First-principles data

Crystal  Space group  Functional  Remark  Result
Ba2LaFeO6  Fm-3m  DFT (PBEsol)  not the ground state  ΔE_f -2.52 eV per atom
YInGa4N6  Cm  DFT (PBEsol)  -  average electronic part of the relative permittivity 6.502; polarization-averaged long-wavelength refractive index 2.550